1. TiWRh6 (P-6m2): r2SCAN permittivity at 633 nm (ε1) 18, permittivity at 633 nm (ε2) 44
2. Mg8Al (I4/mmm): r2SCAN permittivity at 633 nm (ε1) -35, permittivity at 633 nm (ε2) 12
3. ordered Sr4.5Ca0.5Si3 (I4/m): r2SCAN permittivity at 633 nm (ε1) 15, permittivity at 633 nm (ε2) 12
4. Ti2CoRh (Fm-3m): r2SCAN permittivity at 633 nm (ε1) 14, permittivity at 633 nm (ε2) 21
5. Ca2Pd2In3 (C2/m): r2SCAN permittivity at 633 nm (ε1) -6.3, permittivity at 633 nm (ε2) 14
6. Sr2CaInO (P4/mmm): r²SCAN+rVV10 permittivity at 633 nm (ε1) 5.9, permittivity at 633 nm (ε2) 8.8
7. Hf3Cu6Ga5 (Immm): r2SCAN permittivity at 633 nm (ε1) -0.56, permittivity at 633 nm (ε2) 18
8. Ta3MoZn8 (P3m1): r2SCAN permittivity at 633 nm (ε1) -0.41, permittivity at 633 nm (ε2) 22